Experiment gives LaBr3 (P63/m) a density of 5.1 g/cm³ and a cohesive energy of 4.32 eV per atom (heats of formation).
Task: estimate the r²SCAN result for hexagonal LaBr3 (P63/m).
Answer: volumetric mass density 4.94 g/cm3, decomposition energy ΔEd (compound minus competing phases) -254 meV/atom and E_coh per atom 4.28 eV/atom

Task: estimate the r²SCAN result for KCuHfS3 (Cmcm).
Answer: volumetric mass density 4.91 g/cm3, decomposition energy ΔEd (compound minus competing phases) -75 meV/atom and E_coh per atom 4.82 eV/atom

Q: What does r2SCAN+U give for the magnesium cobalt iron oxide MgCoFeO4 (Imma)?
A: The volumetric mass density is 4.66 g/cm3 and the decomposition energy ΔEd (compound minus competing phases) is 76 meV/atom.

Q: What does r²SCAN give for the copper niobium oxide CuNbO3 (R3c)?
A: The volumetric mass density is 6.12 g/cm3, the decomposition energy ΔEd (compound minus competing phases) is 77 meV/atom and the E_coh per atom is 5.87 eV/atom.

Q: What does r2SCAN+rVV10 give for LiGeP (P63mc)?
A: The volumetric mass density is 3.29 g/cm3, the decomposition energy ΔEd (compound minus competing phases) is 57 meV/atom and the E_coh per atom is 3.43 eV/atom.

Q: What does r2SCAN+D4 give for Y7Te8I5 (Cm)?
A: The volumetric mass density is 4.97 g/cm3 and the decomposition energy ΔEd (compound minus competing phases) is 18 meV/atom.

Q: What does r2SCAN+rVV10 give for BaY2Mo2O3N4 (I4/mmm)?
A: The volumetric mass density is 6.52 g/cm3, the decomposition energy ΔEd (compound minus competing phases) is 120 meV/atom, the E_coh per atom is 6.18 eV/atom and the D(EF) is 0.14 per eV per atom.

Task: estimate the r²SCAN result for YAu4 (I4/m).
Answer: volumetric mass density 15.21 g/cm3, decomposition energy ΔEd (compound minus competing phases) -13 meV/atom, E_coh per atom 4.18 eV/atom and D(EF) 0.30 per eV per atom

Task: estimate the r²SCAN result for the lanthanum iridium silicide LaIr2Si (Cmcm).
Answer: volumetric mass density 12.06 g/cm3, decomposition energy ΔEd (compound minus competing phases) -76 meV/atom, E_coh per atom 6.78 eV/atom and D(EF) 0.40 per eV per atom

Task: estimate the r²SCAN result for KLiP2O6 (C2).
Answer: volumetric mass density 2.47 g/cm3, decomposition energy ΔEd (compound minus competing phases) 34 meV/atom and E_coh per atom 5.04 eV/atom

Q: What does GGA-PBE give for the Sr-Mg compound SrMg (Pm-3m)?
A: The volumetric mass density is 2.53 g/cm3, the decomposition energy ΔEd (compound minus competing phases) is 23 meV/atom, the E_coh per atom is 1.61 eV/atom and the D(EF) is 0.92 per eV per atom.

Task: estimate the r2SCAN+D4 result for Li2Pt(OH)6 (P-3).
Answer: volumetric mass density 4.70 g/cm3 and decomposition energy ΔEd (compound minus competing phases) -2 meV/atom

Task: estimate the r2SCAN+rVV10 result for Sr3S2I2 (R-3m).
Answer: volumetric mass density 4.08 g/cm3, decomposition energy ΔEd (compound minus competing phases) 37 meV/atom and E_coh per atom 4.35 eV/atom

Q: What does r2SCAN+D4 give for Hg3AsSe4Br (P63mc)?
A: The volumetric mass density is 7.11 g/cm3 and the decomposition energy ΔEd (compound minus competing phases) is -6 meV/atom.

Task: estimate the r²SCAN result for YBO3 (Pnma).
Answer: volumetric mass density 4.59 g/cm3, decomposition energy ΔEd (compound minus competing phases) 60 meV/atom and E_coh per atom 7.08 eV/atom

Q: What does r²SCAN give for KFe3O6·2H2O (P1)?
A: The volumetric mass density is 3.56 g/cm3, the decomposition energy ΔEd (compound minus competing phases) is 41 meV/atom and the E_coh per atom is 4.28 eV/atom.

In the lab, LuAgSe2 (orthorhombic, AgErSe2 type, P212121) shows a density of 7.64 g/cm³ (X-ray density).
Q: What does r2SCAN+D4 give for the lutetium silver selenide LuAgSe2 (P-421m)?
A: The volumetric mass density is 7.89 g/cm3 and the decomposition energy ΔEd (compound minus competing phases) is 4 meV/atom.

Measurements on Mg(BH4)2 (γ, Ia-3d) find a density of 0.5431 g/cm³.
Task: estimate the r2SCAN+rVV10 result for Mg(BH4)2 (P-4n2).
Answer: volumetric mass density 0.99 g/cm3, decomposition energy ΔEd (compound minus competing phases) 8 meV/atom and E_coh per atom 3.25 eV/atom

Q: What does r²SCAN give for FePbAs (Pmma)?
A: The volumetric mass density is 8.57 g/cm3, the E_coh per atom is 3.40 eV/atom and the D(EF) is 0.402 per eV per atom.

Task: estimate the r2SCAN+U result for the cesium barium chromium fluoride CsBa2Cr2F9 (C2).
Answer: volumetric mass density 5.13 g/cm3 and decomposition energy ΔEd (compound minus competing phases) 112 meV/atom

Task: estimate the r2SCAN+rVV10 result for the lithium lanthanum sulfide LiLaS2 (R-3m).
Answer: volumetric mass density 3.81 g/cm3, decomposition energy ΔEd (compound minus competing phases) 68 meV/atom and E_coh per atom 5.09 eV/atom

Task: estimate the r²SCAN result for Cu4NiS4 (I4/m).
Answer: volumetric mass density 4.89 g/cm3, decomposition energy ΔEd (compound minus competing phases) 41 meV/atom, E_coh per atom 3.84 eV/atom and D(EF) 0.59 per eV per atom

Q: What does r²SCAN give for the lanthanum magnesium oxide La2MgO4 (Cmce)?
A: The volumetric mass density is 6.32 g/cm3, the decomposition energy ΔEd (compound minus competing phases) is 35 meV/atom and the E_coh per atom is 6.44 eV/atom.

Task: estimate the r2SCAN+U result for Ca2FeNbO6 (R3).
Answer: volumetric mass density 4.27 g/cm3 and decomposition energy ΔEd (compound minus competing phases) 54 meV/atom

Task: estimate the r²SCAN result for AcSI (P4/nmm).
Answer: volumetric mass density 6.30 g/cm3, decomposition energy ΔEd (compound minus competing phases) 8 meV/atom and E_coh per atom 4.84 eV/atom

Task: estimate the r2SCAN+rVV10 result for LuOCl (R-3m).
Answer: volumetric mass density 6.93 g/cm3, decomposition energy ΔEd (compound minus competing phases) -114 meV/atom and E_coh per atom 6.37 eV/atom

Q: What does r²SCAN give for SrGaBO4 (I-4)?
A: The volumetric mass density is 4.50 g/cm3, the decomposition energy ΔEd (compound minus competing phases) is 146 meV/atom and the E_coh per atom is 5.72 eV/atom.

Q: What does r²SCAN give for the rubidium plutonium oxide RbPuO4 (P4/mmm)?
A: The volumetric mass density is 6.01 g/cm3 and the E_coh per atom is 4.91 eV/atom.

Task: estimate the r²SCAN result for the rubidium magnesium manganese antimonide RbMgMnSb2 (Cmme).
Answer: volumetric mass density 4.28 g/cm3, decomposition energy ΔEd (compound minus competing phases) 44 meV/atom, E_coh per atom 2.65 eV/atom and D(EF) 0.27 per eV per atom

Task: estimate the r2SCAN+rVV10 result for CaMgP2Se6 (R-3).
Answer: volumetric mass density 3.93 g/cm3 and E_coh per atom 3.59 eV/atom

Q: What does GGA-PBE give for Ni3Sn-type Ti3In?
A: The volumetric mass density is 5.90 g/cm3, the decomposition energy ΔEd (compound minus competing phases) is -53 meV/atom, the E_coh per atom is 4.67 eV/atom and the D(EF) is 0.78 per eV per atom.

Task: estimate the r2SCAN+rVV10 result for TlInBr2 (R-3m).
Answer: volumetric mass density 5.59 g/cm3, decomposition energy ΔEd (compound minus competing phases) 55 meV/atom and E_coh per atom 2.78 eV/atom